Calculated properties

Calculations on a (130) slab of Sc3CuS (scandium copper sulfide) [Cmcm] (outermost layer ScCu, subsurface 2 Sc) with r²SCAN yield an outer atoms move out from slab middle (Sc) of -0.27 Å and an outer atoms move out from slab middle (Cu) of -0.25 Å.
Calculations on cation-ordered wurtzite Zn3WN4 (110) (outermost layer Zn, subsurface N and Zn, from the bulk band edges) with r²SCAN yield an electron affinity of 2.65 eV.
With r2SCAN+rVV10, we obtain for Na2BiCl6 (sodium bismuth chloride) [C2/m] a layer electron affinity of 7.31 eV, a layer net moment of 1 μB per formula unit, a layer thickness between outermost nuclei of 2.94 Å, a layer spacing in the crystal of 5.80 Å and a shortest contact between layers of 3.61 Å.
With r2SCAN+rVV10 with HSE06 band edges, we obtain for Se vacancy in Al2TeSe2 [I41md] a unpaired electrons (charge +2) of 0.00, a unpaired electrons (charge 0) of 0.00, a unpaired electrons (charge -1) of 1 and a unpaired electrons (charge -2) of 0.00.